Ta-V-Ga compound TaV4Ga3 (Immm, no. 71); r2SCAN meta-GGA; mean Bader charge on tantalum atoms: 0.40 e; mean Bader charge on vanadium atoms: 0.43 e; mean Bader charge on gallium atoms: -0.70 e
Ca2La2MgTi3O12 (P1); r2SCAN meta-GGA; V_zz(Mg): -0.30 ×10²¹ V/m²; EFG asymmetry (Mg): 0.93; absolute value of the nuclear quadrupole coupling constant of magnesium: 1.46 MHz; max. NQR freq. (Mg): 0.391 MHz
Ba-Pd-Pt compound Ba4PdPt (C2/m, no. 12); r2SCAN+rVV10; C44: 11.6 GPa; C55: 8.6 GPa; C66: 2.7 GPa; C15: -0.9 GPa; C25: 0.1 GPa; C35: -6.3 GPa
K4Au7Ge2 (potassium gold germanide) (R-3m, no. 166); r2SCAN meta-GGA; PDOS(E_F) of gold 5d orbitals per eV per atom of Au: 0.050; PDOS(E_F) of germanium 4s orbitals per eV per atom of Ge: 0.10; PDOS(E_F) of germanium 4p orbitals per eV per atom of Ge: 0.30
Ba4YCo3O12 (barium yttrium cobalt oxide) (Cm, no. 8); r2SCAN+U; B/G ratio: 2.39; P-wave velocity V_P: 5.50 km s⁻¹; sound velocity v_T (shear mode): 2.85 km s⁻¹; Debye-averaged speed of sound: 3.19 km s⁻¹; T_Debye: 398 K; amorphous limit of the lattice thermal conductivity: 1.1 W m⁻¹ K⁻¹
ordered Sr0.5Ca0.5Se (P6_3/mmc, no. 194); r2SCAN+rVV10; V_zz(Sr): -3.68 ×10²¹ V/m²; EFG asymmetry (Sr): 0.00; absolute value of the nuclear quadrupole coupling constant of strontium: 27.2 MHz; max. NQR freq. (Sr): 4.53 MHz; V_zz(Ca): 0.182 ×10²¹ V/m²; EFG asymmetry (Ca): 0.00
Cr4CP2 (P-62m, no. 189); r2SCAN meta-GGA; number of electrons in occupied 3d states per Cr atom: 5.1; band center ε_3d − E_F of occupied Cr states: -2.52 eV; number of electrons in occupied 2p states per C atom: 3.3; band center ε_2p − E_F of occupied C states: -4.59 eV; number of electrons in occupied 3p states per P atom: 3.7; band center ε_3p − E_F of occupied P states: -4.54 eV
Rb3NaCa2F9 (rubidium sodium calcium fluoride) (P-3m1, no. 164); r2SCAN meta-GGA; magnetisation μ_0M: 0.044 T; P(E_F): -100 %
AlSnS2 (aluminum tin sulfide) (P3m1, no. 156); r2SCAN+rVV10; ρλ figure of merit along the worst transport axis: 162 ×10⁻¹⁶ Ω m²
Sr2BiGaS5 (strontium bismuth gallium sulfide) (Cmc2_1, no. 36); r2SCAN+rVV10; C44: 22.1 GPa; C55: 41.9 GPa; C66: 30.7 GPa
CaCeAg2Cl8 (P2/m); HSE06 hybrid DFT; calculated lowest direct bandgap: 1.32 eV; calculated band-gap energy (incl. SOC): 1.24 eV
TiHg6P4Cl7 (Pa-3, no. 205); r2SCAN meta-GGA; formation energy from the elements: -0.81 eV per atom
Sr-Au-In-Ga compound Sr3Au4In2Ga2 (P-3m1, no. 164); r2SCAN meta-GGA; mean Sr Bader volume: 19.2 Å^3; mean Au Bader volume: 32.7 Å^3; mean In Bader volume: 24.6 Å^3; mean Ga Bader volume: 22.9 Å^3
fluorite hafnia; r2SCAN meta-GGA; number of electrons in occupied 5d states per Hf atom: 1.6; normalized first moment of the occupied Hf 5d projected density of states about the VBM: -3.99 eV; number of electrons in occupied 2p states per O atom: 5.0; normalized first moment of the occupied O 2p projected density of states about the VBM: -2.86 eV
Rb3Sm2TbTe6 (rubidium samarium terbium telluride) (C2/m, no. 12); r2SCAN+rVV10 shifted to the HSE06 gap (remark: 4f levels left out); calculated energy difference ΔE (absorption onset minus band gap): 0.85 eV; direct absorption edge (α = 10 μm⁻¹): 2.86 eV; 589 nm absorption coefficient due to k-conserving transitions: 0.00 per μm; ideal solar cell efficiency η (thickness L = 0.5 μm, direct absorption): 5.1 %
Hf2TaVGe2 (Immm); r2SCAN meta-GGA; formation energy from the elements: -0.67 eV per atom